Computed values

Crystal & System & Theory & Remark & Decadic logarithm of the uptake rate ratio r(Ru(0001))/r(Si$_3$N$_4$) at 150 °C & Decadic logarithm of the uptake rate ratio r(Ru(0001))/r(Si$_3$N$_4$) at 250 °C & Decadic logarithm of the uptake rate ratio r(Ru(0001))/r(Si$_3$N$_4$) at 350 °C \\
\hline
clean Ru(0001) vs. a-Si$_3$N$_4$ bearing 4.3 NH$_2$/nm² and 4.3 NH/nm² & initial uptake of tris(acetylacetonato)rhodium with no inhibitor, precursor at 10 Pa & transition-state theory on optB88-vdW//r²SCAN+rVV10 (no better than guessing on published processes) & r2SCAN+rVV10 missed its lab check on sticking probabilities; first steps on ideal surfaces, not a film's selectivity; one patch of a glass that a learned potential made; the slab has a lower form; this approach missed its lab check on selectivity; uptake on Ru(0001) may be too high; uptake on Si3N4 may be too low & 11.8 & 10.7 & 10.1 \\